Zr2Hf2Se3S5, sheet, -1.5% biaxial strain in its plane by PBE => computed band gap 0.6 eV
Zn2GeSiN4 (No. 7), -3% biaxial strain in the (010) plane by HSE06@PBE => computed smallest direct gap 4.523 eV
Se (Pmma) by PET-MAD-S 1.6 (machine-learned potential) (remark: doubtful: it relaxed to a cell whose proportions differ from the given one's by over 8%) => shear modulus (Hill average) 12.92 GPa, Young's modulus (Hill average) 32.57 GPa, Poisson's ratio (Hill average) 0.261, longitudinal speed of sound in a polycrystal 2.756 km/s, transverse speed of sound in a polycrystal 1.568 km/s, elastic Debye temperature 177.6 K; vs measured: Se (amorphous): shear modulus 3.7 GPa, Young's modulus 10.3 GPa (293 K), Poisson's ratio 0.331 (298 K), longitudinal speed of sound 1.84 km/s (ultrasonic), transverse speed of sound 0.96 km/s (290 K); Se (phase not stated): Debye temperature 150 K (calorimetric, Debye fit near T/theta = 0.3)
Si3GeO8 (No. 5), +3.38% shear strain between [010] and [001] by PET-OMat-S+D3(BJ) (machine-learned potential) => energy relative to the unstrained cell 2.965 meV/atom, shear stress 1.988 GPa
Zn6SSe2Te3 (No. 156) by PBEsol => computed smallest direct gap 0.439 eV
Al2Ga3N2Sb3 (No. 44) by PBE+D3 => elastic Debye temperature 322.2 K
AuCuAl4 (Cccm) by EAM (force field) (remark: without LO-TO splitting) => highest zone-center phonon frequency 260 cm-1
Sn3Ge3N8 (No. 6), +2.25% biaxial strain in the (001) plane by HSE03 => computed band gap 1.8 eV